First-principles data

[r²SCAN] Ir3 Sc1 Si7 in R-3c: interband onset = 0.48 eV, sunlight absorbed by an opaque piece = 53 %, daylight through a 10 nm film = 23 %, width of hyperbolic range = 0.00 eV, mean interband ε2 from 800 to 2500 nm = 7.6
[r²SCAN+rVV10] As4 Ba3 Cu2 Zn2 in P-3m1: interband onset = 1.14 eV, sunlight absorbed by an opaque piece = 62 %, daylight through a 10 nm film = 30 %, width of hyperbolic range = 0.00 eV, mean interband ε2 from 800 to 2500 nm = 1.2
[r²SCAN+rVV10] Au1 Br1 Te2 in Cm: interband onset = 0.54 eV, sunlight absorbed by an opaque piece = 53 %, daylight through a 10 nm film = 29 %, width of hyperbolic range = 0.56 eV, mean interband ε2 from 800 to 2500 nm = 9.9
[r²SCAN] Al1 Cr2 in P-3m1: interband onset = 0.37 eV, sunlight absorbed by an opaque piece = 47 %, daylight through a 10 nm film = 17 %, width of hyperbolic range = 0.00 eV, mean interband ε2 from 800 to 2500 nm = 24
[r²SCAN] O4 Pd1 Ti1 in Cmmm: interband onset = 1.04 eV, sunlight absorbed by an opaque piece = 67 %, daylight through a 10 nm film = 45 %, width of hyperbolic range = 0.00 eV, mean interband ε2 from 800 to 2500 nm = 1.3
[r²SCAN] Au1 Hf1 N1 in R-3m: interband onset = 0.65 eV, sunlight absorbed by an opaque piece = 52 %, daylight through a 10 nm film = 17 %, width of hyperbolic range = 0.00 eV, mean interband ε2 from 800 to 2500 nm = 10
[r²SCAN+rVV10] Ag1 Sc1 Te3 in P21/m: interband onset = 0.52 eV, sunlight absorbed by an opaque piece = 61 %, daylight through a 10 nm film = 30 %, width of hyperbolic range = 0.00 eV, mean interband ε2 from 800 to 2500 nm = 5.2
[r²SCAN] Ir3Ge7 in Im-3m: interband onset = 0.44 eV, sunlight absorbed by an opaque piece = 49 %, daylight through a 10 nm film = 21 %, mean interband ε2 from 800 to 2500 nm = 13